An N atom (in C10H24N3W; bonded to C and W; one of 2 alike) of the adsorbed product of the step N-H* + W(NtBu)2(NMe2)2 → N-W(NtBu)2(NMe2)* + HNMe2 on (0001) surface of β-Si<sub>3</sub>N<sub>4</sub> with NH<sub>2</sub> and NH coverages of 6.0 and 6.0 nm⁻² (coverage 0.67 per nm²) was studied in HSE06 ΔSCF on r2SCAN+rVV10 geometries (remark: its lab check passed, but had no case like this; the product may have lower forms), where its N 1s XPS binding energy referred to the vacuum level of the surface before adsorption and calibrated to a single measured peak equals 401.19 eV and its N 1s CLS relative to the substrate component equals 0.75 eV.
A Zn atom (neighbours O at 1.86, 1.87 and 1.94 Å; nearest metal Zn at 2.78 Å; 2.64 Å from the defect) at interstitial H (charge 0; as H on metal; nearest metals Zn at 1.7 Å, Zn at 2.6 Å, Ga at 2.9 Å, Ga at 3.2 Å and Zn at 3.3 Å) in a-InGaZnO (In:Ga:Zn = 1:2:1) was studied in HSE06 on r2SCAN geometries (remark: a learned potential made the glass; the structure isn't a minimum in HSE06; this form is never the stable one in HSE06), where its integrated s spin density within the atom's PAW sphere equals -0.004 electrons, its p-orbital spin population in the atom's PAW sphere equals -0.004 electrons and its n<sub>d</sub>↑ − n<sub>d</sub>↓ in the atom's PAW sphere equals 0.002 electrons.
An O atom (neighbours Zn at 1.93 Å (which has 4 O), Zn at 2.04 Å (4 O), Zn at 2.10 Å (3 O), In at 2.14 Å (5 O); 2.95 Å from the defect) at an O vacancy holding two H (charge 0; as two H on metals; the missing O was bonded to 3 Zn; nearest metals Zn at 1.6 Å, Zn at 2.1 Å, Zn at 2.3 Å, Zn at 3.1 Å and In at 3.7 Å) in amorphous phase of InGaZnO<sub>4</sub> (270 K/ps quench) was studied in HSE06 on r2SCAN geometries (remark: such values missed their lab check; a learned potential made the glass; the sign means little, as η is near 1), where its electric quadrupole coupling constant C_Q of the O-17 nucleus equals 1.01 MHz and its quadrupolar asymmetry parameter η<sub>Q</sub> equals 0.94.
the reaction Al(Me-amd)* → Al* + Me-amd* on Al/Ir-terminated IrAl(110) (Me-amd: N,N'-dimethylacetamidinate) was studied in harmonic transition-state theory on r2SCAN+rVV10//rev-vdW-DF2 (remark: the same calculation in rev-vdW-DF2 missed its lab check on barriers; the saddle has no imaginary mode on a rigid slab; DFT didn't follow the whole path), where its log10 k<sub>fwd</sub> (s⁻¹) at 200 °C equals -3.8, its log10 k<sub>fwd</sub> (s⁻¹) at 300 °C equals -1.3, its log10 k<sub>fwd</sub> (s⁻¹) at 400 °C equals 0.5 and its 300 °C reverse rate constant per site at unit coverages, log10(k/s⁻¹) equals 9.5.
Within B2GP-PLYP-D3(BJ)//ωB97X-D3(BJ), the gas-phase DI channel e⁻ + IrHF → 2e⁻ + IrH⁺ + F (remark: not checked against measurements; a ground state's spin is unsure) is found to have a 0 K thermochemical threshold energy of 12.68 eV.
ion-pair production in the gas phase (e + IrOF<sub>2</sub> → IrOF⁺ + F⁻ + e) was studied in ωB97M-V//ωB97X-D3(BJ) (remark: not checked against measurements), where its 0 K thermochemical threshold energy equals 10.50 eV.
An N atom (in C5H15N2Si; bonded to 2 C and Si, and to Mo of the surface) of reacted SiMe2(NMe2)2 (split into C5H15N2Si (on Mo) and CH3 (on Mo)) on bare Mo(110) (coverage 0.89 per nm²) was studied in r2SCAN ΔSCF on r2SCAN+rVV10 geometries (remark: not checked against measurements; other products may be lower), where its N 1s core-level shift relative to N bonded to 2 C and Si in gas-phase SiMe2(NMe2)2 after adding the work function of the adsorbate-free surface equals 0.09 eV, its initial-state part of the N 1s shift (relative to N bonded to 2 C and Si in gaseous SiMe2(NMe2)2, after adding the adsorbate-free surface's work function) equals 2.69 eV and its final-state (screening) part of the N 1s shift (relative to N bonded to 2 C and Si in gaseous SiMe2(NMe2)2, after adding the adsorbate-free surface's work function) equals -2.60 eV.
An O atom (bonded to 2 In and 1 Zn; to 2 In and 2 Zn without the defect; 2.30 Å from the defect) at an O vacancy (charge +2; the missing O was bonded to 4 In; nearest metals In at 2.4 Å, In at 2.4 Å, In at 2.5 Å, In at 2.7 Å and Zn at 3.0 Å) in In-Zn-O in the amorphous phase (In:Zn at. ratio 1:2) was studied in r2SCAN (remark: such values missed their lab check; a learned potential made the glass; the structure isn't a minimum in HSE06), where its electric quadrupole coupling constant C_Q of the O-17 nucleus equals 2.84 MHz and its quadrupolar asymmetry parameter η<sub>Q</sub> equals 0.21.
The reaction Si-H* + Hf(NEtMe)4 → Si-Hf(NEtMe)3* + HNEtMe (ligand exchange on a hydrogen-ended surface) on Si(111):H with one H bonded to each outermost Si (1.15 nm² cell) was studied in r2SCAN+rVV10 (remark: not checked against measurements; crowded by its periodic images), where its activation barrier relative to the adsorbed state equals 0.64 eV, its ΔE‡ measured from the infinitely separated reactants equals -0.05 eV and its E<sub>b</sub>,rev referenced to the adsorbed products equals 0.22 eV.
Within rev-vdW-DF2//r2SCAN+rVV10, the reaction OH* + HexSH → C6H13S* + H2O (HexSH = hexanethiol) on amorphous HfO2 with 6.7 OH per nm² (1.19 nm² cell) (remark: r2SCAN+rVV10 missed its lab check on barriers; a higher saddle may lie on the way; an approximate top, which may be no true saddle; one patch of a glass that a learned potential made) is found to have an activation energy from the adsorbed state of 0.40 eV and a transition-state level, with the zero of energy at the separated reactants of -0.68 eV.
Within ωB97M-V//ωB97X-D3(BJ), the unimolecular decomposition of HSO<sub>2</sub>(g) to SO<sub>2</sub>(g) and H(g) (remark: not checked against measurements) is found to have a 0 K bond dissociation energy of 0.71 eV.
the first transition state in the aqueous cleavage of the Si-N bond of Si(NH2)2F-NHSiH3 (a cluster model of silicon nitride) by F⁻ (6 further explicit waters, etchant at 1 mol/L, associative path; at this point: Si-O forms) was studied in B3LYP-D4/C-PCM, where its silicon–nitrogen separation along the bond to the leaving group equals 1.716 Å, its imaginary frequency magnitude equals 84 cm-1, its r(Si–O, forming) equals 2.449 Å and its angle between the forming bond and the leaving-group bond equals 82 degrees.
gaseous Ga(NH3) (name: amminegallium) was studied in PBE0-D3(BJ)//ωB97X-D3(BJ) (remark: not checked against measurements), where its vertical ionization potential equals 5.02 eV, its adiabatic ionisation potential (AIP) equals 5.02 eV, its adiabatic electron affinity (anion is a weakly bound complex of fragments) equals 0.15 eV and its VDE (anion optimizes to a loose complex of fragments) equals 0.50 eV.
The reaction PH2* → PH* + H* (decomposition of an adsorbed fragment; the group's H moves to a surface Si atom that is two bonds from its site, and its P atom bonds to a surface Si atom that is two bonds from its site) at the two atoms of one dimer (Si-PH2 and Ge-H) on clean Si(001)-(2×1) apart from the reaction site (2.36 nm² cell) was studied in r2SCAN+rVV10 (remark: a bare dimer is flat rather than buckled in some state), where its zero-point energy correction to the reaction energy equals 0.00 eV.
A C atom (bonded to H and 2 C; one of 4 alike) of intact adsorbed benzotriazole on Ir(111) surface with a 1/4 ML (2×2) oxygen overlayer in fcc hollow sites (coverage 0.98 per nm²) was studied in r2SCAN on r2SCAN+rVV10 geometries, where its Q<sub>Bader</sub> of C (ground state) equals 0.04 e and its initial-state C 1s CLS range over like atoms (max − min) equals 0.24 eV.
gaseous HfCl3(NSi2H6) (name: trichloro(disilylamido)hafnium) was studied in ωB97X-D3(BJ), where its min. Hf-Cl distance (centre to ligand) equals 2.329 Å, its largest Hf–Cl separation between centre and ligand equals 2.342 Å, its hafnium–nitrogen distance equals 2.009 Å, its minimum Cl-Hf-Cl angle equals 108 degrees, its max. bond angle Cl-Hf-Cl equals 115 degrees and its smallest angle between Hf–Cl and Hf–N bonds at the same Hf atom equals 101 degrees.
the gas-phase dissociative ionization e⁻ + Si(NMe2)3(NEtMe) → Si(NMe2)2(NEtMe)⁺ + NMe2 + 2 e⁻ was studied in ωB97M-V//ωB97X-D3(BJ) (remark: not checked against measurements), where its 0 K thermochemical threshold energy equals 9.07 eV.
Within r2SCAN+rVV10, Ru(0001), with a quarter layer of O in hcp hollows (2×2) (1.01 nm² cell) is found to have a WF of 5.29 eV.
C on O's site next to interstitial F in α-quartz SiO2 in P3221 (charge -1) was studied in r2SCAN (remark: such values missed their lab check), where its O 1s binding energy shift relative to defect-free bulk in the initial-state approximation (single atom 3.3 Å from the defect centre) equals -1.32 eV, its oxygen 1s initial-state core-level shift (CLS) in binding energy with respect to the pristine crystal, for the one atom with the lower value among 2 inequivalent types 3.4 Å from the center of the defect equals -1.26 eV and its initial-state O 1s core-level shift (CLS, binding-energy scale) from pristine bulk for one atom in the shell 3.4 Å from the defect center, higher in value of the shell's 2 site classes equals -1.01 eV.
Within B2GP-PLYP-D3(BJ)//ωB97X-D3(BJ), the gas-phase dissociative electron attachment e⁻ + HSCH2CH2SH → CH2SH⁻ + CH2SH (parent molecule: 1,2-ethanedithiol) (remark: not checked against measurements) is found to have a 0 K thermochemical threshold energy of 2.74 eV.
Within harmonic transition-state theory on RPBE//rev-vdW-DF2, CHNH<sub>2</sub>* → CNH<sub>2</sub>* + H* on the Si-terminated tetragonal MoSi<sub>2</sub>(112) surface (remark: the surface itself rearranges) is found to have a log10 k<sub>fwd</sub> (s⁻¹) at 200 °C of 4.4, a log10 k<sub>fwd</sub> (s⁻¹) at 300 °C of 6.0 and a log10 k<sub>fwd</sub> (s⁻¹) at 400 °C of 7.1.
A C atom (bonded to 3 H and N; one of 2 alike) of intact adsorbed SiH3(NMe2) on clean NiAl(110) (coverage 1.08 per nm²) was studied in RPBE ΔSCF on r2SCAN+rVV10 geometries (remark: its lab check passed, but had no case like this), where its C 1s core-level binding energy (CLBE, Fermi-level reference, aligned to one measured peak) equals 285.89 eV.
polar Pca2₁ HfO<sub>2</sub> containing Al on 6.25% of cation sites together with compensating O-site vacancies on 1.56% of O sites (clamped to the polar phase's (111) plane at +1% biaxial strain, in its own lowest orientation, one quasi-random Hf30Al2O63 cell) was studied in LDA (remark: not checked against measurements), where its pseudocubic short-axis length equals 4.970 Å, its pseudocubic lattice parameter b<sub>pc</sub>, with a<sub>pc</sub> ≤ b<sub>pc</sub> ≤ c<sub>pc</sub> equals 4.993 Å and its maximum pseudocubic lattice parameter equals 5.193 Å.
Within LAK on r2SCAN geometries, a Ga atom (bonded to 4 O; 3.93 Å from the defect) at interstitial H (charge -1; as H on metal; nearest metals Zn at 1.8 Å, In at 1.8 Å, Ga at 2.6 Å, Zn at 2.9 Å and Zn at 3.0 Å) in a-InGaZnO (In:Ga:Zn = 1:3:2) (remark: such values missed their lab check; a learned potential made the glass; usually not the lowest form at this charge; the sign means little, as η is near 1) is found to have a NQCC C_Q for Ga-71 of 9.2 MHz.
the gas-phase ion-pair formation e⁻ + PH2Et → PHEt⁺ (rearranged) + H⁻ + e⁻ was studied in B2GP-PLYP-D3(BJ)//ωB97X-D3(BJ) (remark: not checked against measurements), where its 0 K thermochemical threshold energy equals 10.81 eV.
An inhibitor layer of diethyl sulfide (bound by Et2S → C2H5S* + C2H5*) on clean W(110) (1.48 nm² cell, 0.7 molecules per nm²) was studied in r2SCAN+rVV10, where its electron work function equals 3.92 eV.
Within r2SCAN with HSE06 band edges, the point defect Si<sub>i</sub> in HfZrO<sub>4</sub> in P2<sub>1</sub>, no. 4 (an ordered alloy, in the growth that favours it most, with chemical potentials relative to the elements of -0.02 eV for Si) (remark: a lower state may be missing; not checked against measurements) is found to have an E<sub>form</sub> at the VBM (q = +3) of -5.74 eV, an E<sub>form</sub> at the VBM (q = +2) of -2.25 eV, an E<sub>form</sub> at the VBM (q = +1) of 1.99 eV, an E<sub>form</sub> at the VBM (q = 0) of 6.17 eV, an E<sub>form</sub> at the VBM (q = -1) of 11.14 eV and an E<sub>form</sub> at the VBM (q = -2) of 15.77 eV.
Within LAK, L10 PdZn in P4/mmm, no. 123 (remark: not checked against measurements) is found to have a ρλ along the a axis at constant λ of 14.4 ×10⁻¹⁶ Ω m², a ρλ along the c axis at constant λ of 7.34 ×10⁻¹⁶ Ω m² and a direction-averaged ρ₀λ product (constant mean free path approximation) of 10.9 ×10⁻¹⁶ Ω m².
Within rev-vdW-DF2//r2SCAN+rVV10, SiCl<sub>4</sub> on fluorinated α-Al<sub>2</sub>O<sub>3</sub>(1-102) with 8.2 nm⁻² terminal F and 8.2 nm⁻² bridging F (coverage 0.82 per nm², intact) (remark: not checked against measurements; the surface is metastable, as it has a lower form; at best metastable, as a reacted form is lower in r2SCAN+rVV10) is found to have an energy of adsorption, negative when adsorption is favorable of -1.13 eV.
a freestanding (101)-oriented tetragonal ZrO<sub>2</sub> (P42/nmc) thin film with a thickness of 5 cation layers (indexed on a 3.6 × 3.6 × 5.2 Å cell, with 1 NH3 taken up on each face per 45 Å² cell) was studied in one-shot HSE06 on r2SCAN+rVV10 orbitals and geometries (remark: not checked against measurements; sensitive to the arrangement of H; the k-mesh can miss a band edge), where its bulk-referenced electron affinity (average of the two surfaces) equals 1.06 eV.
Within RPBE ΔSCF on r2SCAN+rVV10 geometries, a surface Ru atom (bonded to H, 6 Al and 4 Ru, and to S of the adsorbate; 0.2 Å above the adsorbate-free surface's top heavy atom) beside reacted EtSH (split into C2H5S (on Ru) and H (on Ru)) on clean RuAl(110) (coverage 1.00 per nm²) (remark: its lab check passed, but had no case like this; its calibration, in a metal, may not carry over; other products may be lower) is found to have a Ru 3d5/2 core-level binding energy (CLBE, Fermi-level reference, aligned to one measured peak) of 279.13 eV.
the ionization equilibrium [MoO<sub>3</sub>F(H<sub>2</sub>O)]⁻ ⇌ H⁺ + [MoO<sub>3</sub>F(OH)]²⁻ in water was studied in r2SCAN-D4/SMD//B3LYP-D4 with no outer waters and a literature proton hydration energy (remark: the same calculation in ωB97M-V/SMD missed its lab check; the method's mean absolute error on like measurements is 4.0 log units), where its −log K<sub>a</sub> at 25 °C equals 11.2.